DFT results

## PdAu$_{2}$Sn$_{2}$ (C2/c), neutral interstitial palladium, 30 atoms per supercell, pure elements as reference
DFT-r2SCAN results
E$_{form}$: 0.14 eV

## Sr$_{2}$HgGe (Fm$\bar{3}$m), neutral strontium-site vacancy, 32 atoms per supercell, pure elements as reference
r2SCAN+D3(BJ)-ATM results
remark: doubtful
E$_{form}$: 2.27 eV

## Sc$_{5}$N$_{4}$ (R$\bar{3}$m), neutral nitrogen-site vacancy (site 1 of 2), N-rich limit, 36-atom supercell
DFT (LDA) results
remark: doubtful: it includes the strain energy of another functional's geometry
E$_{form}$: 5.27 eV

## ordered Mg$_{0.125}$Cd$_{0.125}$Zn$_{0.75}$O (P3m1), neutral zinc-site vacancy (site 1 of 2), 32 atoms per supercell, pure elements as reference
r2SCAN+rVV10 results
remark: doubtful: it includes the strain energy of another functional's geometry
E$_{form}$: 6.17 eV

## YScAs$_{2}$O$_{8}$ (I$\bar{4}$m2), neutral interstitial hydrogen, 36 atoms per supercell, pure elements as reference
r2SCAN+rVV10 results
E$_{form}$: 1.29 eV

## TiMoAl$_{4}$ (I$\bar{4}$m2), neutral aluminum-site vacancy (next to 8 Al and 4 Ti), 48 atoms per supercell, pure elements as reference
DFT-r2SCAN results
E$_{form}$: 1.84 eV

## Li7AuN2 (Cmmm, No. 65), neutral Li vacancy defect (Vac(Li)) (12-fold site), 40-atom cell, from the pure elements
DFT-HSE06 results
remark: doubtful: it includes the strain energy of another functional's geometry
E$_{form}$: 2.92 eV

## Hf3AuN (Pm-3m), neutral Au vacancy, 40-atom cell, from the pure elements
DFT-r2SCAN results
E$_{form}$: 4.56 eV

## IrRh$_{3}$ (Pmmm), neutral iridium-on-rhodium antisite (next to 2 Ir and 10 Rh), Ir-rich limit, 32-atom supercell
DFT-PBEsol results
E$_{form}$: -0.03 eV

## In$_{2}$GaSe$_{2}$S (P3m1), neutral gallium-site vacancy (site 1 of 2), 36 atoms per supercell, pure elements as reference
HSE06+D3(BJ) results
remark: doubtful: it includes the strain energy of another functional's geometry
E$_{form}$: 2.79 eV

## Cu2In3 (P-3m1), neutral Cu vacancy, 30-atom cell, In-rich
DFT-r2SCAN results
E$_{form}$: -0.24 eV

## Mn$_{2}$Cr$_{3}$FeO$_{8}$ (R$\bar{3}$m), neutral iron-on-chromium antisite, 28 atoms per supercell, pure elements as reference
DFT-PBEsol results
E$_{form}$: 1.74 eV